First-principles data

At the DFT-r2SCAN level, the tungsten molybdenum selenide W3MoSe8 [P-6m2] (remark: signs depend on the cell's orientation) shows a second-harmonic coefficient (d22) of 5.94 pm/V.

At the DFT-r2SCAN level, rhombohedral BN (remark: signs depend on the cell's orientation) shows a second-harmonic coefficient (d22) of 14.4 pm/V, a second-harmonic coefficient (d33) of 3.45 pm/V and a second-harmonic coefficient (d31) of -0.47 pm/V.

According to DFT-r2SCAN, the zinc indium gallium oxide Zn3InGaO6 [R3m] (remark: signs depend on the cell's orientation) has a second-harmonic coefficient (d33) of -3.49 pm/V, a second-harmonic coefficient (d31) of 0.65 pm/V and a second-harmonic coefficient (d22) of -0.30 pm/V.

According to DFT-r2SCAN, Zn5Se4S [P3m1] (remark: signs depend on the cell's orientation) has a second-harmonic coefficient (d33) of -21.6 pm/V, a second-harmonic coefficient (d31) of 8.08 pm/V and a second-harmonic coefficient (d22) of -0.64 pm/V.